First-principles data

hybrid DFT (HSE06) run on rhombohedral cesium chromium selenide CsCrSe2 [R-3m], P-for-Se substitution (PSe), 1-in-14 replacement finished: calculated electronic gap between occupied and empty levels = 0.704 eV, net spin magnetisation per cell = 20 Bohr magnetons, highest spin magnetic moment among all atomic sites = 3.245 Bohr magnetons
EV93 run on monoclinic rubidium gold chloride RbAuCl4 [C2/c], Pt-for-Au substitution (PtAu), 1-in-6 replacement finished: calculated electronic gap between occupied and empty levels = 0.107 eV
hybrid DFT (HSE06) run on triclinic MgMnVP2O8F2 [P-1] finished: calculated electronic gap between occupied and empty levels = 0.608 eV, highest spin magnetic moment among all atomic sites = 3.660 Bohr magnetons
r²SCAN50 run on rhombohedral cesium thallium titanium chloride Cs2TlTiCl6 [R-3], neutral interstitial Tl (Tl_i), supercell of 30 atoms finished: calculated electronic gap between occupied and empty levels = 3.726 eV, net spin magnetisation per cell = 4 Bohr magnetons, highest spin magnetic moment among all atomic sites = 1.667 Bohr magnetons
hybrid DFT (HSE06) run on triclinic Sn3Ge9Si2 [P1], neutral Ge vacancy (VGe) (site 4 of 9), supercell of 28 atoms finished: calculated electronic gap between occupied and empty levels = 0.000 eV
vdW-DF3-opt2 run on triclinic niobium selenide Nb3Se5 [P1], Cl-for-Se substitution (ClSe) (site 4 of 10), 1-in-30 replacement finished: calculated electronic gap between occupied and empty levels = 0.000 eV
hybrid DFT (HSE06) run on Cd2GeAs4 [Pnma], Mn substituting for As (4-fold site), 1 in 16 (remark: doubtful: the moment doesn't fit the electron count, so bands are partly filled on this k-mesh) finished: calculated electronic gap between occupied and empty levels = 0.000 eV, net spin magnetisation per cell = 4.5 Bohr magnetons, highest spin magnetic moment among all atomic sites = 4.272 Bohr magnetons
DFT (PBEsol) run on monoclinic strontium zinc bismuth antimonide SrZnBiSb [C2/m], neutral Sb-on-Bi antisite defect (SbBi), supercell of 32 atoms finished: calculated electronic gap between occupied and empty levels = 0.000 eV
hybrid DFT (HSE06) run on tetragonal MgGa2GeN4 [I-42m], S-for-N substitution (SN), 12.5% S substitution finished: calculated electronic gap between occupied and empty levels = 0.000 eV
N12 run on orthorhombic ordered Hg0.6Zn0.4Te [F222], Cd-for-Zn substitution (CdZn), 1-in-6 replacement finished: calculated electronic gap between occupied and empty levels = 0.000 eV
vdW-DF2 run on Cu2ZnSnS4 [I-4] finished: calculated electronic gap between occupied and empty levels = 0.157 eV
DFT (PBEsol) run on titanium sulfide TiS2, Zr-for-Ti substitution (ZrTi) in a sheet, 1-in-12 replacement finished: calculated electronic gap between occupied and empty levels = 0.000 eV
hybrid DFT (HSE06) run on orthorhombic zirconium palladium silicide ZrPdSi [Pnma], Zn-for-Pd substitution (ZnPd), 1-in-8 replacement finished: calculated electronic gap between occupied and empty levels = 0.000 eV
DFT (r2SCAN) run on zinc-blende HgSe [F-43m], In-for-Hg substitution (InHg), 1-in-16 replacement finished: calculated electronic gap between occupied and empty levels = 0.000 eV
hybrid DFT (HSE06) run on cubic Sc3BSn [Pm-3m], C-for-B substitution (CB), 12.5% C substitution finished: calculated electronic gap between occupied and empty levels = 0.000 eV
DFT (r2SCAN) run on trigonal ordered Hf0.75Ti0.25SSe [P-3m1], neutral interstitial Ti (Ti_i), supercell of 36 atoms finished: calculated electronic gap between occupied and empty levels = 0.000 eV
B3LYP run on rhombohedral Ra2AsI [R-3m], neutral interstitial I (I_i), supercell of 28 atoms finished: calculated electronic gap between occupied and empty levels = 1.281 eV, net spin magnetisation per cell = 1 Bohr magnetons
rMS-RPBEl run on monoclinic BaSi2TeO8 [C2/m], Al-for-Si substitution (AlSi), 1-in-6 replacement finished: calculated electronic gap between occupied and empty levels = 0.947 eV
DFT (LDA) run on tetragonal copper mercury aluminum selenide CuHg2AlSe4 [I-4], Ga-for-Al substitution (GaAl), 1-in-4 replacement finished: calculated electronic gap between occupied and empty levels = 0.000 eV
rev-vdW-DF2 run on rhombohedral ordered In0.5Ga0.5Se0.5Te0.5 [R3m], neutral Ga vacancy (VGa) (next to 1 In and 3 Se), supercell of 32 atoms (remark: doubtful: the moment doesn't fit the electron count, so bands are partly filled on this k-mesh) finished: calculated electronic gap between occupied and empty levels = 0.000 eV
DSH run on ilmenite-type LiNbO3 [R-3], Ba substituting for Nb, 1 in 8 finished: calculated electronic gap between occupied and empty levels = 4.206 eV, net spin magnetisation per cell = 3 Bohr magnetons, highest spin magnetic moment among all atomic sites = 0.643 Bohr magnetons
optB88-vdW run on triclinic ordered Sn0.6Ge0.4SSe [P1], Te-for-S substitution (TeS) (site 2 of 5), 1-in-10 replacement finished: calculated electronic gap between occupied and empty levels = 0.087 eV
DFT (LDA) run on monoclinic Ag2SnSSe2 [Cm] finished: calculated electronic gap between occupied and empty levels = 0.000 eV
hybrid DFT (HSE06) run on rhombohedral In4Ga3As4Sb3 [R3m], Te-for-As substitution (TeAs) (next to 4 Ga), 8.33% Te substitution finished: calculated electronic gap between occupied and empty levels = 0.000 eV
DSH run on MgSnF6 [R-3], Bi substituting for Sn, 1 in 4 finished: calculated electronic gap between occupied and empty levels = 4.870 eV, net spin magnetisation per cell = 1 Bohr magnetons
DD-r²SCANH run on tetragonal cesium indium chloride Cs2InCl5 [I4mm], neutral Cl vacancy (VCl) (1-fold site), supercell of 32 atoms finished: calculated electronic gap between occupied and empty levels = 3.539 eV, net spin magnetisation per cell = 1 Bohr magnetons, highest spin magnetic moment among all atomic sites = 0.379 Bohr magnetons
HSE06+D3(BJ) run on SeS [P1], Cl substituting for Se (site 1 of 3), 1 in 12 finished: calculated electronic gap between occupied and empty levels = 1.283 eV, net spin magnetisation per cell = 1 Bohr magnetons, highest spin magnetic moment among all atomic sites = 0.409 Bohr magnetons
DD-PBE0 run on monoclinic magnesium tantalum nitride Mg2TaN3 [C2/c], Si-for-N substitution (SiN) (next to 3 Mg and 2 Ta), 1-in-24 replacement finished: calculated electronic gap between occupied and empty levels = 1.112 eV, net spin magnetisation per cell = 1 Bohr magnetons, highest spin magnetic moment among all atomic sites = 0.116 Bohr magnetons
DFT (PBEsol) run on trigonal LaRuSbO6 [P312] finished: calculated electronic gap between occupied and empty levels = 0.041 eV
DFT (LDA) run on 1T-SnSe2, vanadium-for-Sn substitution, 11.1% V substitution (remark: doubtful: the moment doesn't fit the electron count, so bands are partly filled on this k-mesh) finished: calculated electronic gap between occupied and empty levels = 0.000 eV
sX-LDA run on rhombohedral Ba2CuO2F [R-3m], neutral O vacancy (VO), supercell of 42 atoms finished: calculated electronic gap between occupied and empty levels = 1.503 eV
DFT (LDA) run on Ga3AlNAs3 [Pmm2] finished: calculated electronic gap between occupied and empty levels = 0.000 eV